When a MgCuZnO3(11-20) slab [No. 156] (8.0 Å thick film) is calculated with DFT (PBEsol), the electronic DOS in a window of about ±0.2 eV centered on the Fermi energy is 0.387 states/eV per atom, the spin polarisation of the electronic states near the Fermi level is -60.68 % and the maximum local spin moment is 0.543 μB. We ran DFT (PBE) on a (11-20) film of NiTe (about 8 Å thick, with S for the outermost Te) and found that its electronic DOS in a window of about ±0.2 eV centered on the Fermi energy is 0.685 states/eV per atom. We ran PET-OMat-S (machine-learned potential) on a CoAs2(010) slab [No. 14] (8.7 Å thick film) and found that its surface formation energy is 1.06 J/m^2. We ran DFT (PBEsol) on a NbGeCSi(11-20) slab [No. 156] (7.3 Å thick film) and found that its electron work function is 3.88 eV. When an In2Al3P5(100) slab [No. 44] (8.0 Å thick film) is calculated with hybrid DFT (HSE06), the ionization potential is 6.09 eV. When V_Ga^0 in LiGaS2 [No. 160] (calculated in a cell of 28 atoms) is calculated with DFT (PBE), the average outward breathing displacement of the defect's nearest neighbours is 0.149 Å and the largest displacement magnitude among host-lattice atoms is 0.377 Å. When the (11-20) surface of RbO3Br [R3m] (6.1 Å film) is calculated with DFT (PBEsol), the electron affinity χ is 2.20 eV. We ran DFT (PBE) on the (010) surface of CoAl6 [Immm] (9.4 Å film) and found that its mean nearest-neighbour (NN) spacing is 2.589 Å, its film thickness (nucleus to nucleus) is 8.148 Å and its minimum nearest-neighbour distance is 2.400 Å. When TlGaGe2Te2 [No. 160] is calculated with PBE+D3(BJ), the V/N is 29.5 Å³/atom. We ran PET-MAD-S 1.6 (machine-learned potential) on Mg2HgZnTe4 [No. 160] and found that its bulk modulus B0 is 38 GPa. We ran WC on hexagonal TiB2 and found that its electronic DOS in a window of about ±0.4 eV centered on the Fermi energy is 0.134 states/eV per atom. When an AlGa2As3(11-20) slab [No. 156] (8.0 Å thick film) is calculated with DFT (LDA), the ionization potential is 5.16 eV. We ran TPSS on HfZrN2 [No. 187] and found that its electronic DOS in a window of about ±0.4 eV centered on the Fermi energy is 0.251 states/eV per atom. We ran DFT (PBEsol) on a matlockite PbFCl(100) slab (4.1 Å thick film) and found that its surface formation energy is 0.21 J/m^2. We ran DFT (r2SCAN) on Nb2WCN2 [P3m1] and found that its lattice parameter a is 2.939 Å and its cell length c is 8.623 Å. We ran DFT (PBE) on the (110) surface of FeCo2Ni2 [I4/mmm] (3.5 Å film) and found that its mean nearest-neighbour (NN) spacing is 2.373 Å, its film thickness (nucleus to nucleus) is 1.934 Å and its minimum nearest-neighbour distance is 2.328 Å. When the (11-20) surface of Cd2SeTe [P3m1] (4.4 Å film) is calculated with DFT (LDA), the electron affinity χ is 3.71 eV. When NbSb2O7F [No. 65] is calculated with SevenNet-0 (machine-learned potential) (remark: doubtful: the cell and its end members may not have kept one structure), the alloy formation enthalpy from the Cmmm parent compounds Sb3O7F and Nb3O7F is 43.07 meV per atom. When P_O (2-fold site) in wolframite-type ZnWO4 (1 of 16 replaced) is calculated with DFT (r2SCAN), the total spin magnetic moment of the cell is 1 μB and the maximum local spin moment is 0.318 μB. We ran SevenNet-l3i5 (machine-learned potential) on a neutral Sr vacancy (next to 12 Sr) in BaSr4 [R-3m] (35-atom cell, Sr-rich) and found that its ΔEf is 0.23 eV. When a sheet of GeSb2Se4 [R3m] (2 layers) is calculated with DFT (LDA) (remark: doubtful), the electron work function is 4.58 eV. When P_Se in WVS2Se2 [No. 187] (1 of 8 replaced) is calculated with PBE+D3(BJ), the lattice parameter a is 3.195 Å, the cell length c is 12.24 Å, the ⟨dNN⟩ (dopant site, 3-fold coordination) is 2.328 Å and the relative change in volume per atom is -1.200 %. When a ZrN(10-10) slab [No. 194] (8.2 Å thick film) is calculated with DFT (PBE), the electronic DOS in a window of about ±0.2 eV centered on the Fermi energy is 0.380 states/eV per atom. We ran DFT (PBE) on CSi7 [No. 160] and found that its electronic DOS in a window of about ±0.4 eV centered on the Fermi energy is 0.088 states/eV per atom.